First-principles data

r²SCAN+U gives monoclinic Co1 La2 O6 Sr1 in P2₁/c a density of 6.28 g/cm³ and an energy above competing phases of 121 meV/atom.
r²SCAN+U predicts that AuCrF3 in Cm has a volume of 14.7 Å³/atom.